We ran DFT-LDA on the zirconium titanium oxide ZrTi₂O (Cmmm) and found that its DOS near EF (about ±0.4 eV) is 0.783 states/eV per atom.